First-principles data

Task: estimate the r²SCAN result for monoclinic Ag2CdSiSe2Te2 (C2) (remark: doubtful).
Answer: hole effective mass (harmonic mean over directions) 0.900 mₑ